Simulation summary

Compound, Space group, Method, Resistivity times mean free path along worst axis [×10⁻¹⁶ Ω m²]
Ca2MgGaN, P4/mmm, r²SCAN, 46.3